Formula, System, Theory, Remark, Result
Mo(110) (clean surface), "reaction AcOH → C2H3O* + O* + H* (in which further bonds part too; AcOH = acetic acid), at a gas pressure of 10 Pa, in a 1.12 nm² simulation cell", transition-state theory on r2SCAN+rVV10, this method missed its lab check on sticking probabilities, log10 of the probability of reaction per gas-surface collision at 250 °C 0.0
W(110) (clean surface), "reaction MoOCl4 → MoOCl3* + Cl* at a full inhibitor layer of 3-hexyne (bound by hexyne → C6H9* + ½ H2; 3.4 per nm²), less one molecule per cell,, at a gas pressure of 10 Pa, in a 1.48 nm² simulation cell", transition-state theory on optB88-vdW//r2SCAN+rVV10, "not checked against measurements; from a constrained structure, not a true saddle; with estimated vibrations", log10 of the probability of reaction per gas-surface collision at 400 °C 0.0
bare TiN(100), "reaction [C3H7O]* + Ru(EtCp)2 → EtCp* + [C3H7O]Ru(EtCp) (Ru(EtCp)2 = bis(ethylcyclopentadienyl)ruthenium) at a full inhibitor layer of isopropanol (bound by iPrOH → C3H7O* + ½ H2; 5.0 per nm²), 1.78 nm² cell, gas at 10 Pa", transition-state theory on r2SCAN+rVV10, "not checked against measurements; from a constrained structure, not a true saddle; with estimated vibrations", log10 of the probability of reaction per gas-surface collision at 250 °C -84.4